First-principles data

| Formula | Symmetry | Case | Functional | Remark | Result |
|---|---|---|---|---|---|
| Zr4S5O3 | Pm | - | SevenNet-l3i5 (machine-learned potential) | - | highest zone-centre vibration of the computed cell 682.5 cm⁻¹ |
| monoclinic CrPSe4 | C2/m | two-dimensional crystal, 1-layer | HSE06 | - | electron affinity 4.85 eV |
| monoclinic MoReS4 | Pm | - | r2SCAN+D3(BJ) | - | density of states within about 0.2 eV of the Fermi level 0.502 states/eV per atom |
| monoclinic Pb2AlNbO6 | Pm | neutral antisite niobium on the lead sublattice, 30-atom supercell | r2SCAN | doubtful: the moment doesn't fit the electron count, so bands are partly filled on this k-mesh | theoretical widest gap near the Fermi level 1.694 eV; theoretical gap between filled and empty levels 0.000 eV |